Computed values

compound	space group	system	method	result	measured
thortveitite-type Zn₂V₂O₇	-	-	r²SCAN	density 4.30 g cm⁻³; ΔE vs. competing phases 23 meV/atom; E_coh 5.12 eV/atom	-
AgBiOSe	P4/nmm	-	r2SCAN+rVV10	density 9.12 g cm⁻³; ΔE vs. competing phases -9 meV/atom; E_coh 3.57 eV/atom	-
YbAgAl2	R-3m	-	r²SCAN	density 7.13 g cm⁻³; ΔE vs. competing phases 5 meV/atom; E_coh 3.41 eV/atom; density of states at the Fermi energy 0.65 per eV per atom	-
calcium technetium nitride Ca₂TcN₃	C2/c	-	r²SCAN	density 4.36 g cm⁻³; ΔE vs. competing phases -17 meV/atom; E_coh 5.02 eV/atom; density of states at the Fermi energy 0.12 per eV per atom	-
Hf3Ru3SnAs2	P-62m	-	r²SCAN	density 12.02 g cm⁻³; ΔE vs. competing phases 106 meV/atom; E_coh 5.96 eV/atom; density of states at the Fermi energy 0.38 per eV per atom	-
intermetallic ZrMnIr	Imma	-	r²SCAN	density 11.49 g cm⁻³; ΔE vs. competing phases -38 meV/atom; E_coh 6.05 eV/atom; density of states at the Fermi energy 0.63 per eV per atom	-
calcium thorium manganese germanide CaThMn₄Ge₄	Cmmm	-	r²SCAN	density 6.87 g cm⁻³; ΔE vs. competing phases 26 meV/atom; E_coh 4.18 eV/atom; density of states at the Fermi energy 0.34 per eV per atom	-
Na₂GeS₃	P2₁/c	-	r²SCAN	density 2.53 g cm⁻³; ΔE vs. competing phases -10 meV/atom; E_coh 3.48 eV/atom	density 2.6 g/cm³ (monoclinic, calculated from lattice parameters, X-ray)
Hf₇SiO₁₆	P1	-	r2SCAN+rVV10	density 9.56 g cm⁻³; ΔE vs. competing phases 94 meV/atom; E_coh 7.73 eV/atom	-
silver hafnium zirconium oxide AgHf₁₄ZrO₃₂	P1	-	PBE0	density 9.58 g cm⁻³; ΔE vs. competing phases 69 meV/atom	-
K2Na5	R-3m	-	r²SCAN	density 0.95 g cm⁻³; ΔE vs. competing phases 8 meV/atom; E_coh 1.01 eV/atom; density of states at the Fermi energy 0.55 per eV per atom	-
zirconium nitride Zr₁₈N	P3̄m1	no spin	r²SCAN	density 6.44 g cm⁻³; E_coh 5.85 eV/atom; density of states at the Fermi energy 0.603 per eV per atom	-
thenardite (Na₂SO₄)	-	-	r²SCAN	density 2.70 g cm⁻³; ΔE vs. competing phases -145 meV/atom; E_coh 4.32 eV/atom	density 2.7 g/cm³ (thenardite, specific gravity), cohesive energy 2877.2 kJ/mol, or 4.26 eV per atom (298 K)
BiSbTe	Pnma	-	r2SCAN+rVV10	density 7.67 g cm⁻³; ΔE vs. competing phases 64 meV/atom; E_coh 2.70 eV/atom; density of states at the Fermi energy 0.02 per eV per atom	-
Si₂S	Cmcm	-	r2SCAN+D4	density 2.29 g cm⁻³; ΔE vs. competing phases 102 meV/atom	-
intermetallic TbPd₅In₂	I4/mmm	-	r²SCAN	density 11.01 g cm⁻³; ΔE vs. competing phases 22 meV/atom; density of states at the Fermi energy 0.27 per eV per atom	-